[B3LYP-D4/C-PCM] first intermediate in the aqueous cleavage of the W-N bond of WO2(OH)-NHWO2OH (a cluster model of the oxidised surface of a nitride of W) by H3PO4, 3 further explicit waters, etchant at 1 mol/L, a path on which the metal first binds the new group; at this point: with the bond whole and a new group other than water on the metal: length of the W–N bond to the leaving group = 2.192 Å